Computed values

- Au<sub>2</sub>BrI [#101]: rVV10 hole mass (harmonic mean over directions) 0.586 m_e, shear modulus (Hill average) 7.07 GPa, Young's modulus (Hill average) 19.07 GPa, elastic constant C11 28.63 GPa, elastic constant C12 16.09 GPa
- CsTlO2 [C2/m]: PBEsol (remark: doubtful) hole mass (harmonic mean over directions) 1.368 m_e
- Mg<sub>2</sub>AgInS<sub>4</sub> [#8]: AM05 (remark: doubtful) hole mass (harmonic mean over directions) 0.917 m_e
- BaSrIn2Al2Te8 [P422]: r²SCAN hole mass (harmonic mean over directions) 0.672 m_e, energy of mixing from BaInAlTe4 and SrInAlTe4 in the P4/nbm structure 0.868 meV/atom
- Al<sub>2</sub>SnI<sub>4</sub>Br<sub>2</sub> [#1]: SOGGA11 hole mass (harmonic mean over directions) 1.345 m_e
- Zn4Se2STe [I-42m]: PBEsol+D3(BJ)+U hole mass (harmonic mean over directions) 0.323 m_e
- Sr<sub>6</sub>N<sub>2</sub>BiSb [#225]: r²SCAN hole mass (harmonic mean over directions) 0.238 m_e, shear modulus (Hill average) 40.87 GPa, Young's modulus (Hill average) 95.93 GPa, energy of mixing from Sr3NBi and Sr3NSb in the Pm-3m structure 0.533 meV/atom, Poisson's ratio (Hill average) 0.174, longitudinal speed of sound in a polycrystal 4.467 km/s
- MgCd<sub>2</sub>ZnTe<sub>3</sub>S [#8]: PBEsol hole mass (harmonic mean over directions) 0.236 m_e, energy of mixing from MgCd2ZnTe4 and MgCd2ZnS4 in the P-42m structure 29.00 meV/atom
- manganese(II) fluorosulfate [#147], two-dimensional structure, 1 layer: LDA+U+SOC hole mass (harmonic mean over directions) 2.103 m_e, largest spin moment on one atom 4.667 μB, largest orbital moment on one atom, in size 0.001 μB
- MnCr2O8 [P-3], sheet, 1 layer: rVV10 (remark: doubtful) hole mass (harmonic mean over directions) 5.446 m_e
- AgBC<sub>4</sub>P<sub>3</sub>N [#160]: PBEsol (remark: doubtful) hole mass (harmonic mean over directions) 1.589 m_e
- Li<sub>3</sub>AcAsP [#12]: r²SCAN hole mass (harmonic mean over directions) 0.400 m_e, shear modulus (Hill average) 40.63 GPa, Young's modulus (Hill average) 97.08 GPa, energy of mixing from Li3AcP2 and Li3AcAs2 in the P-3m1 structure 2.190 meV/atom, Poisson's ratio (Hill average) 0.195, longitudinal speed of sound in a polycrystal 4.658 km/s
- CsCuCdSe2 [Cmme]: vdW-DF2 (remark: doubtful) hole mass (harmonic mean over directions) 1.033 m_e
- NaAcPb2Se2S2 [Imm2]: TASK hole mass (harmonic mean over directions) 0.333 m_e
- Ag2Hg6BiSbO12 [R-3]: PBEsol (remark: doubtful: the gap is so narrow that the bands may be inverted) hole mass (harmonic mean over directions) 1.512 m_e
- CsCdTlCl<sub>6</sub> [#149]: r²SCAN+D3(BJ)-ATM (remark: doubtful) hole mass (harmonic mean over directions) 4.346 m_e
- RbKCu<sub>2</sub>H<sub>4</sub> [#216]: LDA hole mass (harmonic mean over directions) 0.627 m_e, highest zone-centre vibration of the computed cell 1912 cm⁻¹, Poisson's ratio (Hill average) 0.276, longitudinal speed of sound in a polycrystal 4.745 km/s, transverse speed of sound in a polycrystal 2.638 km/s, elastic Debye temperature 371.6 K
- CsKSr<sub>2</sub>STe<sub>2</sub> [#8]: HSE06 hole mass (harmonic mean over directions) 0.506 m_e
- RbCdInCl<sub>6</sub> [#149]: r²SCAN (remark: doubtful) hole mass (harmonic mean over directions) 7.533 m_e
- CuSe2Cl [P21/c]: HSE06+D3(BJ) (remark: doubtful) hole mass (harmonic mean over directions) 1.066 m_e
- AlGa<sub>3</sub>S<sub>4</sub>F<sub>4</sub> [#156]: PBEsol+D3(BJ) hole mass (harmonic mean over directions) 1.851 m_e
- In<sub>2</sub>Ga<sub>2</sub>AlAs<sub>5</sub> [#119]: r²SCAN hole mass (harmonic mean over directions) 0.119 m_e
- Mg2ZnAl3Sb3Te3 [Cm]: WC hole mass (harmonic mean over directions) 0.199 m_e, energy of mixing from ZnAlSbTe and MgAlSbTe in the R3m structure 1.166 meV/atom
- H4Hg2N2BrCl [Pmm2]: LDA (remark: doubtful) hole mass (harmonic mean over directions) 0.781 m_e